| Compound | Space group | Case | Method | Remark | Result |
|---|---|---|---|---|---|
| Al2ZrO5 | Cmcm | - | mBJ | - | directionally averaged hole effective mass (harmonic mean) 1.465 m₀ |
| monoclinic YSc2Al3N6 | No. 10 | - | mBJ | - | directionally averaged hole effective mass (harmonic mean) 0.410 m₀ |
| hexagonal MoSSe | No. 186 | ultrathin sheet, thickness 1 layer | optB88-vdW | - | directionally averaged hole effective mass (harmonic mean) 0.699 m₀ |
| tetragonal Na4MgTe2Cl2 | No. 139 | - | r²SCAN | - | directionally averaged hole effective mass (harmonic mean) 0.545 m₀; Voigt–Reuss–Hill shear modulus 15.54 GPa; Young's modulus (Voigt–Reuss–Hill average) 39.46 GPa; C11 55.15 GPa; C12 22.78 GPa |
| rhombohedral BiI3 | R-3 | sheet, 1 layer | DFT-LDA | - | directionally averaged hole effective mass (harmonic mean) 1.291 m₀ |
| triclinic In4AlGaP2As4 | No. 1 | - | GGA-PBEsol | - | directionally averaged hole effective mass (harmonic mean) 0.072 m₀; Voigt–Reuss–Hill shear modulus 32.80 GPa; Young's modulus (Voigt–Reuss–Hill average) 84.09 GPa; maximum phonon frequency at Γ (simulation cell) 406.7 cm⁻¹; formation energy referenced to the Cm phases of In2GaPAs2 and In2AlPAs2 0.417 meV/atom |
| monoclinic GeCO4 | No. 9 | - | GGA-PBE | doubtful | directionally averaged hole effective mass (harmonic mean) 4.747 m₀ |
| tetragonal BaSrAu4O8 | No. 82 | - | GGA-PBE | doubtful | directionally averaged hole effective mass (harmonic mean) 2.726 m₀ |
| orthorhombic Hf3SnSi2Ge2O16 | No. 25 | - | GGA-PBEsol | - | directionally averaged hole effective mass (harmonic mean) 1.571 m₀; formation energy referenced to the Immm phases of Sn2SiGeO8 and Hf2SiGeO8 5.014 meV/atom |
| CsO | Immm | - | GGA-PBEsol | - | directionally averaged hole effective mass (harmonic mean) 1.509 m₀ |
| monoclinic ScInN2 | No. 10 | - | GGA-PBE | - | directionally averaged hole effective mass (harmonic mean) 0.611 m₀ |
| La2ScAlO6 | R-3 | - | BLYP | doubtful | directionally averaged hole effective mass (harmonic mean) 1.062 m₀ |